DFT results

| Compound | Space group | Case | Theory | Remark | Result |
|---|---|---|---|---|---|
| a-HfO2-coated a-Al2O3 | - | Al atom (bonded to 4 O at 1.72 to 2.02 Å; 1.8 Å from the defect's centre; 1.6 Å into the amorphous Al2O3 from the interface) at an O vacancy (charge 0; 1.9 Å into the amorphous Al2O3 from the interface) in a stack | HSE06 ΔSCF | atoms' shifts narrowly missed their lab check; one small model of the interface; the frozen core made Al's shifts 12% off in test molecules | ΔBE(Al 2p) vs. the interior mean of defect-free amorphous Al2O3 -1.08 eV |
| 4H-SiC | - | defect pair of a F atom occupying a C lattice site and interstitial F (F_C–F_i), 4H polytype, charge +2, on the C site with 4 Si at 1.89 Å, atom: F with 2 Si at 1.76 to 1.80 Å and 1 F at 2.03 Å, part of the defect | HSE06 ΔSCF on r2SCAN geometries | such values missed their lab check, which had only other elements | F 1s XPS chemical shift vs. F on the C site (q = +1) 0.56 eV |
| alpha-quartz SiO2 | P3221 | F on O's site next to P on Si's site, charge 0, atom: O with 1 P at 1.60 Å and 1 Si at 1.61 Å, 1.5 Å from the defect | DFT (r2SCAN) | - | ground-state Bader charge of O -1.57 e; O Bader charge variation ΔQ with respect to the perfect lattice 0.05 e |
| zinc-blende GaAs | - | defect pair of a P atom occupying an As lattice site and a vacancy on the As sublattice (P_As–V_As), lowest-energy state along the hop path | DFT (PBEsol) | a rival form or path lies close; the same calculation in r2SCAN missed its lab check | lowest eigenvalue of the elastic dipole tensor in charge state +1, with the Fermi level at the VBM (positive for lattice expansion) -11.8 eV; median eigenvalue of P_ij for q = +1 and E_F = E_v (positive = lattice expansion) -5.1 eV; largest principal value of the elastic dipole tensor in charge state +1 with the Fermi level at the VBM (positive for lattice expansion) -2.6 eV |
| amorphous phase of InGaZnO4 (270 K/ps quench) | - | O atom (bonded to 1 In, 1 Ga and 2 Zn; 2.74 Å from the defect) at an O vacancy (charge 0; the missing O was bonded to 1 Ga and 2 Zn; nearest metals Ga at 1.5 Å, Zn at 1.7 Å, Zn at 1.9 Å, Ga at 2.7 Å and Ga at 2.7 Å) | DFT (r2SCAN) | such values missed their lab check; a learned potential made the glass; includes a lasting rearrangement of the glass | NQCC C_Q for ¹⁷O 3.06 MHz; quadrupolar asymmetry 0.87 |
| clean TiN(100) surface | - | RuO4 adsorbed on a full inhibitor layer of trimethoxy(propyl)silane (bound by Si(nPr)(OMe)3 → SiC5H13O2* + CH3O*; 1.7 per nm²), at a gas pressure of 10 Pa, in a 1.78 nm² simulation cell | transition-state theory on rev-vdW-DF2//r2SCAN+rVV10 | not checked against measurements; with estimated vibrations | common logarithm of the fraction of sites occupied by the intact molecule at equilibrium at 250 °C, disregarding reactions 0.0 |
| Al | Fm-3m | Be on a lattice site (Be_Al) | RPBE | the same calculation in PBEsol missed its lab check | diagonal component of the isotropic elastic dipole tensor, P_11 = P_22 = P_33 (positive for lattice expansion) -3.7 eV |
| AlHI⁻ formation by electron attachment to gas-phase AlH2I with loss of a neutral hydrogen atom | - | - | PBE0-D3(BJ)//ωB97X-D3(BJ) | not checked against measurements | 0 K thermochemical threshold energy 1.50 eV |